Computed values

1. Mn2VAl (space group No. 225): DFT-r2SCAN formation energy -0.36 eV atom⁻¹
2. Rb4Ce3NpTe8 (space group No. 166): r2SCAN+rVV10 formation energy -1.61 eV atom⁻¹
3. C16H16Ag2F6N2O6S4 (space group No. 2): r2SCAN+rVV10 silver electric field gradient (V_zz) -14.4 ×10²¹ V/m², EFG asymmetry parameter η at the Ag site 0.17, nitrogen electric field gradient (V_zz) -6.54 ×10²¹ V/m², EFG asymmetry parameter η at the N site 0.07, magnitude of the N quadrupole coupling constant 3.23 MHz, highest N NQR frequency 2.48 MHz
4. BaV2Cl6 (space group P-31m): r2SCAN+U+rVV10 magnetization M 0.67 μB per atom
5. C2H10N2O12S4Zn3 (space group No. 15): r2SCAN+rVV10 n(C 2p) per atom summed over filled states 2.9, occupied C 2p band center relative to the valence band maximum -5.63 eV, n(S 3p) per atom summed over filled states 2.1, occupied S 3p band center relative to the valence band maximum -5.25 eV, n(O 2p) per atom summed over filled states 5.0, occupied O 2p band center relative to the valence band maximum -3.66 eV
6. La2WO6 (space group No. 13): DFT-r2SCAN C11 188 GPa, C12 95.7 GPa, C13 90.3 GPa, C22 245 GPa, C23 104 GPa, C33 195 GPa
7. Y4Ir7Sn6 (space group Im-3m): DFT-r2SCAN mean Y Bader volume 14.3 Å^3, mean Ir Bader volume 22.7 Å^3, mean Sn Bader volume 19.5 Å^3
8. KLaMnTe3 (space group Cmcm): r2SCAN+rVV10 electron effective mass along the c axis 2.3 mₑ, electron effective mass along [100] 2.6 mₑ, electron mass parallel to the b-axis 6.7 mₑ
9. TiMoAl2 (space group No. 123): DFT-r2SCAN bare Drude plasma energy 4.88 eV, smallest principal value of unscreened ħω_p 4.49 eV, position of the lowest plasmon resonance 17.35 eV, −ε_1/ε_2 at 633 nm 0.12, fraction of incident sunlight absorbed by an opaque specimen 38 %, visible transmittance T_vis at a film thickness of 10 nm 22 %
10. Li2UBr6 (space group No. 12): r2SCAN+U magnetization M 0.22 μB per atom
11. HoGa3 (space group No. 194): DFT-r2SCAN mean Ho Bader volume 16.2 Å^3, mean Ga Bader volume 19.5 Å^3
12. TlBr2Cl (space group No. 52): r2SCAN+rVV10 electron mass parallel to the b-axis 0.55 mₑ, electron effective mass along the c axis 0.63 mₑ, electron effective mass along [100] 0.64 mₑ